Calculated properties

compound	space group	case	theory	density of electronic states g(E) within roughly 0.4 eV on either side of the Fermi level [states/eV per atom]
NiAgCu6	Pm	neutral point defect B_i, 32 atoms per supercell	r2SCAN	0.358